Simulation summary

non-polar orthorhombic (Pbcn) ZrO2 with S on 3.12% of the anion sites, stress-free, Zr32O62S2 cell / r2SCAN+rVV10 (remark: not checked against measurements) / total energy relative to the ferroelectric orthorhombic phase (Pca21): 77.7 meV per formula unit
bare, unpassivated (100) TiN, Cl atom (in ClGa; bonded to Ga, and to Ti of the surface) of reacted GaCl3 (split into ClGa (on Ti) and 2 × Cl (on Ti)), coverage 0.86 per nm² / r2SCAN+rVV10 (remark: other products may be lower) / internuclear distance of the chlorine-gallium bond: 2.51 Å / r(Cl_ads–Ti_surf): 2.49 Å / z coordinate relative to the highest non-hydrogen atom of the slab without adsorbate: 2.4 Å
diamond-cubic Ge (space group Fd-3m), N on Ge's site next to Si on Ge's site, at the measured lattice, charge 0, spin 1/2, about Cs symmetry, nucleus: Si with 1 N at 1.80 Å and 3 Ge at 2.42 to 2.50 Å, part of the defect, 3.8 Å from the atom with the most spin / r2SCAN on HSE06 geometries / net spin within the atom's Voronoi cell: 0.012 electrons
Sb-site-doped InSb (F-43m) with 9.0×10²⁰ C atoms per cm³ (6.25% of that sublattice), periodic array of neutral dopants, at the undoped r2SCAN+rVV10 lattice, no spin-orbit coupling / HSE06 on r2SCAN geometries (remark: not checked against measurements; the doped cell's gap is inverted) / E$_V$(doped) − E$_V$(undoped) with the host cores aligned: 0.048 eV / valence-band-edge spectral weight after doping: 93 % / proportion of the VBM wavefunction residing on C: 2.3 % / host-core-aligned shift of the conduction band minimum (CBM) with doping: -0.322 eV / unfolded weight at the conduction band edge E$_c$: 89 % / C character of the CBM: 4.1 %